GeSi3 (space group Pmm2), neutral Si vacancy (next to 1 Ge and 3 Si), 32-atom cell by r²SCAN → M_tot per cell 2.007 μ_B, maximum site-projected spin moment 0.215 μ_B